Calculated properties

When the ligand transfer F* + Al(C2H5)3 → C2H5* + AlF(C2H5)2, which hands C2H5 to a top Al atom (originally bonded to 5 F) on 5-fold site of α-AlF3(01-12) (surface unit cell of 1.92 nm²) is calculated with ωB97M-V//r2SCAN+rVV10 (remark: not checked against measurements), the energy of the most strongly bound state found (relative to the separated reactants) is -2.46 eV.

When the ligand transfer F* + AlH(CH3)2 → H* + AlF(CH3)2, which hands H to a top Ga atom (originally bonded to 3 F and 2 O) on fluorinated beta-Ga2O3(010), 11.6 F/nm² (surface unit cell of 1.37 nm²) is calculated with rev-vdW-DF2//r2SCAN+rVV10 (remark: not checked against measurements; the surface is metastable, as it has a lower form), the energy of the most strongly bound state found (relative to the separated reactants) is -3.11 eV and the reaction energy (from the most strongly bound state found to the separated products) is 1.82 eV.

When the ligand transfer F* + SiHCl(CH3)2 → Cl* + SiHF(CH3)2, which hands Cl to a top Hf atom (originally bonded to 5 F and 1 O) on non-crystalline HfO2 with 6.7 F atoms per square nanometre (surface unit cell of 1.19 nm²) is calculated with r2SCAN+rVV10 (remark: not checked against measurements; one patch of a glass that a learned potential made; the surface is metastable, as it has a lower form), the energy of the most strongly bound state found (relative to the separated reactants) is -1.31 eV and the reaction energy (from the most strongly bound state found to the separated products) is 1.17 eV.

We ran HSE06-D3(BJ)//r2SCAN+rVV10 on the ligand transfer F* + Al(CH3)3 → CH3* + AlF(CH3)2, which hands CH3 to a top Al atom (originally bonded to 2 O and 2 F; already with 1 CH3 in place of as many F) on fluorinated (0001)-oriented alpha-phase Al2O3, fluorine areal density 10.2×10¹⁴ cm⁻² (surface unit cell of 1.37 nm²) (remark: not checked against measurements; the starting surface has a lower form) and found that its energy of the most strongly bound state found (relative to the separated reactants) is -2.34 eV.